Crystal	Symmetry	Case	Functional	Result
Hf(SO4)2	Pnma	electrons	r2SCAN + spin-orbit coupling	Seebeck coefficient α for a doping density of 1e+18/cm³ at room temperature -658 μV K⁻¹; Seebeck coefficient α for a doping density of 1e+19/cm³ at room temperature -460 μV K⁻¹; Seebeck coefficient α for a doping density of 1e+20/cm³ at room temperature -263 μV K⁻¹; Seebeck coefficient α for a doping density of 1e+21/cm³ at room temperature -81 μV K⁻¹
CaYAlO4	I4mm	electrons	HSE06 + spin-orbit coupling	Seebeck coefficient α for a doping density of 1e+18/cm³ at room temperature -425 μV K⁻¹; Seebeck coefficient α for a doping density of 1e+19/cm³ at room temperature -232 μV K⁻¹; Seebeck coefficient α for a doping density of 1e+20/cm³ at room temperature -78 μV K⁻¹
delafossite CuRhO<sub>2</sub>	-	hole carriers	HSE06 + spin-orbit coupling	Seebeck coefficient α for a doping density of 1e+18/cm³ at room temperature 745 μV K⁻¹; Seebeck coefficient α for a doping density of 1e+19/cm³ at room temperature 547 μV K⁻¹; Seebeck coefficient α for a doping density of 1e+20/cm³ at room temperature 349 μV K⁻¹; Seebeck coefficient α for a doping density of 1e+21/cm³ at room temperature 156 μV K⁻¹
barium strontium sulfide (Ba<sub>2</sub>SrS<sub>3</sub>)	No. 164	hole carriers	r2SCAN + spin-orbit coupling	Seebeck coefficient α for a doping density of 1e+18/cm³ at room temperature 570 μV K⁻¹; Seebeck coefficient α for a doping density of 1e+19/cm³ at room temperature 374 μV K⁻¹; Seebeck coefficient α for a doping density of 1e+20/cm³ at room temperature 197 μV K⁻¹; Seebeck coefficient α for a doping density of 1e+21/cm³ at room temperature 93 μV K⁻¹
Cs₂AgInCl₆ double perovskite	-	valence-band holes	HSE06 + spin-orbit coupling	Seebeck coefficient α for a doping density of 1e+18/cm³ at room temperature 650 μV K⁻¹; Seebeck coefficient α for a doping density of 1e+19/cm³ at room temperature 451 μV K⁻¹; Seebeck coefficient α for a doping density of 1e+20/cm³ at room temperature 253 μV K⁻¹; Seebeck coefficient α for a doping density of 1e+21/cm³ at room temperature 67 μV K⁻¹
NaCu2NbS4	Ama2	holes	r2SCAN + spin-orbit coupling	Seebeck coefficient α for a doping density of 1e+18/cm³ at room temperature 680 μV K⁻¹; Seebeck coefficient α for a doping density of 1e+19/cm³ at room temperature 482 μV K⁻¹; Seebeck coefficient α for a doping density of 1e+20/cm³ at room temperature 289 μV K⁻¹; Seebeck coefficient α for a doping density of 1e+21/cm³ at room temperature 116 μV K⁻¹
sodium zinc phosphide (NaZnP)	No. 129	negative charge carriers (e⁻)	HSE06 + spin-orbit coupling	Seebeck coefficient α for a doping density of 1e+18/cm³ at room temperature -400 μV K⁻¹; Seebeck coefficient α for a doping density of 1e+19/cm³ at room temperature -212 μV K⁻¹; Seebeck coefficient α for a doping density of 1e+20/cm³ at room temperature -76 μV K⁻¹; Seebeck coefficient α for a doping density of 1e+21/cm³ at room temperature -48 μV K⁻¹
magnesium zinc selenide (MgZnSe<sub>2</sub>)	No. 31	hole carriers	r2SCAN + spin-orbit coupling	Seebeck coefficient α for a doping density of 1e+18/cm³ at room temperature 538 μV K⁻¹; Seebeck coefficient α for a doping density of 1e+19/cm³ at room temperature 344 μV K⁻¹; Seebeck coefficient α for a doping density of 1e+20/cm³ at room temperature 172 μV K⁻¹; Seebeck coefficient α for a doping density of 1e+21/cm³ at room temperature 50 μV K⁻¹